Computed values

Formula; Space group; System; Theory; DOS within ~0.4 eV of E_F [states/eV per atom]
Cr5B2Si; I4/mcm; on the lattice of V5B2Si; DFT-r2SCAN; 1.035